Simulation summary

formula; space group; case; theory; result; experimental value
PtAl; R-3m; -; r2SCAN; "density of states within about 0.2 eV of the Fermi level 0.250 states/eV per atom; mean Fermi velocity 10.52 10⁵ m/s; shear modulus (Hill average) 62.52 GPa; Young's modulus (Hill average) 169.2 GPa; elastic constant C11 240.8 GPa; elastic constant C12 160.1 GPa"; -
Pd5Ag2As; I4/mmm; -2.25% biaxial strain in the (110) plane; r2SCAN; strain normal to the (110) plane 4.253 %; -
Ga4Al3Sb4As3; Imm2; -; r2SCAN; "density 4.817 g/cm³; mean distance to the nearest neighbour 2.561 Å; lattice constant a 4.218 Å; lattice constant b 4.221 Å; lattice constant c 41.50 Å; mean distance from the Sb site to its 4 nearest neighbours 2.635 Å"; -
4H-zinc sulfide; -; -; PBEsol; "lattice constant a 3.787 Å; lattice constant c 12.40 Å; density 4.204 g/cm³; mean distance to the nearest neighbour 2.320 Å"; "a = 3.81, c = 12.45 Å (4H); ZnS (phase not stated): density 4.11 g/cm³ (Irtran-2)"